Calculated properties

With RPBE on rescaled r2SCAN geometries, we obtain for cleavage through a sheet of interstitial F in the (111) plane of Al (space group Fm-3m) (3.63 F per nm² or 1 per 4 primitive cells of the plane, neutral cell, cut between atomic planes 2.30 Å apart) (remark: not checked against measurements) a change in relaxed work of separation per F atom (bulk-to-surface segregation energy, negative if embrittling) of -2.22 eV, a relative change in relaxed work of separation with respect to the pure crystal of -82.1 % and a relaxed W_sep (total for the two surfaces) of 0.272 J/m2.
Calculations on cleavage along a (111) plane decorated with F interstitials in Cu (space group Fm-3m) (fluorine sheet concentration 4.52/nm², equivalent to 1 in every 4 primitive planar cells, neutral supercell, split at an interlayer distance of 2.06 Å) with RPBE on rescaled r2SCAN geometries (remark: not checked against measurements) yield a change in relaxed work of separation per F atom (bulk-to-surface segregation energy, negative if embrittling) of -2.92 eV, a relative change in relaxed work of separation with respect to the pure crystal of -90.0 % and a relaxed W_sep (total for the two surfaces) of 0.222 J/m2.